Pm-3m BaMoO3(100) on P-6m2 InSe(0001) by r2SCAN+rVV10 with HSE06 band edges (remark: this method failed a lab check: a barrier's change between two metals on one substrate) → electron barrier 0.02 eV, hole barrier 1.08 eV
cubic CoAl(100)/monoclinic ZnAs2(100) interface by r2SCAN+rVV10 with HSE06 band edges (remark: this method failed a lab check: a barrier's change between two metals on one substrate) → electron barrier 0.24 eV, hole barrier 0.64 eV
P63/mmc Ti(0001) on P63/mmc NiSb(10-10) by r2SCAN+rVV10 → work of separation 2.99 J/m², shortest distance across 2.46 Å, contact potential -0.09 eV
film of cubic NaF(100) on orthorhombic AlTaO4(010) by r2SCAN+rVV10 with HSE06 band edges → valence offset (film less substrate) -3.24 eV, conduction offset (film less substrate) 0.61 eV
interface between Mo3Si and Si(111), with B segregated at the interface by DFT (r2SCAN) → interface energy 1.36 J/m²
GaSb/In0.125Al0.625Ga0.25Sb grown on GaSb(001) by HSE06 + SOC → electron barrier from the first layer into the second 0.439 eV, hole barrier from the first layer into the second 0.225 eV, calculated first layer's gap 0.589 eV, calculated second layer's gap 1.253 eV
film of tetragonal CdSnAs2(100) on chalcopyrite CuInTe2(001), lattice match 2 by r2SCAN+rVV10 (remark: not checked against measurements) → valence offset (film less substrate) -0.67 eV, conduction offset (film less substrate) -0.96 eV
P-3m1 PtSe2(0001) on I4/mcm Mo5Si3(110) by r2SCAN+rVV10 → work of separation 1.63 J/m², shortest distance across 2.42 Å, contact potential 0.39 eV
Al0.25Ga0.75As0.125Sb0.875/In0.8125Ga0.1875As0.625Sb0.375 on GaSb(001) by HSE06 + SOC → electron barrier from the first layer into the second -0.769 eV, hole barrier from the first layer into the second 0.093 eV, calculated first layer's gap 0.796 eV, calculated second layer's gap 0.120 eV
interface between ZrCr2 and F-terminated diamond(111) by r2SCAN with HSE06 band edges (remark: this method failed its lab check) → electron barrier 0.23 eV, hole barrier 5.06 eV
In3Cu deposited on HfO2 by DFT (r2SCAN) (remark: a learned potential made the glass; this method failed a lab check: effective work function on HfO₂) → effective work function 4.062 eV
crystalline Hf3MoC4 deposited on Al2O3, with 2 O/nm² at the interface by DFT (r2SCAN) (remark: a learned potential made the glass) → work function of the parted electrode 5.486 eV, unrelaxed work of separation 3.421 J/m²
film of cubic HfRu(110) on tetragonal SrAu2O4(112) by r2SCAN+rVV10 (remark: this method failed a lab check: work of separation) → work of separation 5.92 J/m²
film of orthorhombic MoP2(111) on cubic YPd3(110) by r2SCAN+rVV10 → work of separation 2.98 J/m², shortest distance across 2.22 Å, contact potential 0.40 eV
Ba0.9Mg0.1O–GaN interface by r2SCAN with hybrid band edges (remark: a learned potential made the glass) → hole barrier -0.308 eV
BiInO3/KNb0.75Sb0.25O3 grown on BiInO3(001) by a dielectric-dependent hybrid + SOC → hole barrier from the first layer into the second 0.317 eV, calculated first layer's gap 3.432 eV, calculated second layer's gap 2.969 eV
interface between Ca5Si3 and SiGe(100) by r2SCAN with HSE06 band edges → electron barrier 0.41 eV, hole barrier 0.62 eV
rutile IrO2(100)/rhombohedral CsICl2(10-11) interface by r2SCAN+rVV10 with HSE06 band edges (remark: this method failed a lab check: a barrier's change between two metals on one substrate) → electron barrier 1.66 eV, hole barrier 1.55 eV
Pnma GdScO3(001) on Pm-3m KNiF3(110) by r2SCAN+rVV10 with HSE06 band edges (remark: 4f levels left out) → valence offset (film less substrate) 1.51 eV, conduction offset (film less substrate) 1.55 eV
P4132 Nb3Al2C(100) on Pca21 HfO2(100) by r2SCAN+rVV10 (remark: this method failed a lab check: work of separation) → work of separation 2.19 J/m²
film of hexagonal Ru(0001) on hexagonal AcCl3(11-20) by r2SCAN+rVV10 (remark: this method failed a lab check: work of separation) → work of separation 0.47 J/m²
interface between W and BAs(110) by r2SCAN with HSE06 band edges (remark: this method failed a lab check: a barrier's change between two contacts on one III–V crystal; this method failed a lab check: a barrier's change between two nitrides or other such compounds on Si or Ge) → electron barrier 1.33 eV, hole barrier 0.43 eV
film of orthorhombic Pb3O4(110) on tetragonal TlSe(110) by r2SCAN+rVV10 → work of separation 0.37 J/m², shortest distance across 2.74 Å, interface dipole -0.11 eV
Pm-3m RbHgF3(110) on I-42d CuGaSe2(110) by r2SCAN+rVV10 with HSE06 band edges → valence offset (film less substrate) -1.56 eV, conduction offset (film less substrate) -0.70 eV
interface between MgB2 and Ga2AsP(001) by DFT (r2SCAN) → interface energy 0.33 J/m²
film of cubic LaS(100) on orthorhombic SrN6(011) by r2SCAN+rVV10 (remark: this method failed a lab check: work of separation) → work of separation 0.44 J/m²
film of zinc-blende BeTe(110) on cubic Ba2MgWO6(110) by r2SCAN+rVV10 → work of separation 0.83 J/m², shortest distance across 1.55 Å, interface dipole 1.79 eV
film of cubic ZrMo2(110) on cubic CsH(110) by r2SCAN+rVV10 (remark: this method failed a lab check: work of separation) → work of separation 1.34 J/m²
P4/mmm PdHg(110) on I-42d CuGaSe2(103) by r2SCAN+rVV10 → shortest distance across 2.47 Å, interface dipole -0.91 eV
film of rhombohedral ZnSnF6(01-12) on trigonal Si3N4(10-10) by r2SCAN+rVV10 → work of separation 2.25 J/m², shortest distance across 1.57 Å, interface dipole 1.09 eV
SrZrO3/La0.5Bi0.5In0.25Y0.75O3 on SrZrO3(001) by a dielectric-dependent hybrid + SOC (remark: this method failed a lab check: barrier for electrons) → electron barrier from the first layer into the second -0.769 eV
crystalline TiWN2 deposited on ZrO2, with 7 O/nm² at the interface by r2SCAN with HSE06 band edges (remark: a learned potential made the glass; doubtful) → hole barrier 2.778 eV